DFT results

CoYB4 (space group Cmcm) / DFT (r2SCAN) / shear modulus of elasticity: 172 GPa / E: 410 GPa